Al5Co2 (P6_3/mmc); r2SCAN meta-GGA; E_f -0.43 eV atom⁻¹; vs experiment: formation enthalpy = -70 kcal/mol (hexagonal)